Simulation summary

PBEsol run on TaHfTiGe6 (P2) finished: bulk modulus B_0 = 141 GPa
r²SCAN run on In3BN2As2 (Cm) finished: heat of formation = -0.02 eV per atom
PBEsol run on CdHfN2 (P3m1) (remark: without LO-TO splitting) finished: ω_max(Γ) = 654 1/cm
AM05 run on ScSr2 (R-3m) finished: heat of formation = 0.33 eV per atom
HSE03 run on CuCdCa4O6 (C2/m) finished: net spin moment = 0.08 μB/atom
r2SCAN+D3(BJ)-ATM run on Ga2ScYN4 (P4mm) finished: V/N = 11.5 Å3/atom
rVV10 run on PtSBr2 (P21/m) finished: calculated band gap E_g = 1.05 eV
PET-OMat-S (machine-learned potential) run on CaAuZn3 (I4mm) finished: heat of formation = -0.40 eV per atom
r²SCAN run on FeTi3Co4 (Im-3m) finished: lattice parameter along the a axis = 5.900 Å, crystallographic density D_x = 7.037 g/cm^3, average distance from each atom to its closest neighbor = 2.555 Å
r²SCAN run on Al3PAsSb (Cm) finished: hole effective mass (harmonic mean over directions) = 0.261 m_e
HSE06+D3(BJ) run on O (C2/m) (remark: without LO-TO splitting) finished: ω_max(Γ) = 1688 1/cm
LDA run on TiAg2NaF7 (Cm) (remark: doubtful: it includes the strain energy of another functional's geometry) finished: excess enthalpy over a mechanical mixture of R3m Ag3TiF7 and R3m Na3TiF7 = 7.056 meV atom⁻¹